With PBEsol ΔSCF on r²SCAN+rVV10 geometries, we obtain for a surface Hf atom (bonded to 5 O and F, and to N of the adsorbate; 3.4 Å below the adsorbate-free surface's top heavy atom) beside intact adsorbed SiMe2(NMe2)2 on amorphous HfO2 with 6.7 F per nm² (coverage 0.84 per nm²) (remark: its lab check passed, but had no case like this; one small patch, and a learned potential made the glass; the surface is metastable, as it has a lower form; less sure for a transition metal in a compound) a hafnium 4f7/2 core-electron binding energy shift (ΔCEBE) from the same level in the substrate of 0.41 eV.